DFT results

crystal & symmetry & system & method & result \\
\hline
Li3AsSe4 & Pmn2_1, #31 & - & DFT-r2SCAN & mass density 3.55 g/cm³; atomisation energy per atom 3.05 eV atom⁻¹ \\
O'3-sodium nickel dioxide & - & element: Na & DFT-r2SCAN & calculated energy gap Eg of the framework with all Na atoms removed 1.44 eV \\
CsKIBr & P3m1 & - & DFT-PBE & ΔHf -1.59 eV atom⁻¹ \\
BeH2P2O5 & I213 & - & r²SCAN+rVV10 & net spin moment 0.00 μB per atom \\
CsYMgTe2S & Cmcm, #63 & - & r²SCAN+rVV10 & net spin moment 0.00 μB per atom \\
Cd4OF6 & P4_2/nmc, #137 & - & DFT-r2SCAN & calculated minimum direct energy gap 2.52 eV \\
Na2CoS2 (sodium cobalt sulfide) & Ibam, #72 & - & DFT-r2SCAN & mass density 2.78 g/cm³; energy relative to competing phases 1 meV atom⁻¹; atomisation energy per atom 3.54 eV atom⁻¹ \\
lithium tetrahydridoberyllate & I4_1/a, #88 & - & DFT-r2SCAN & mass density 0.64 g/cm³; energy relative to competing phases 20 meV atom⁻¹; atomisation energy per atom 2.67 eV atom⁻¹ \\